Simulation summary

amorphous InGaZnO4 of low density (4.75 g/cm³), O atom (bonded to 2 In and 1 Ga at 1.84 to 2.14 Å), defect-free, quenched sample 2
functional: HSE06 on r²SCAN geometries
remark: such values missed their lab check; a learned potential made the glass
C_Q(¹⁷O): 4.41 MHz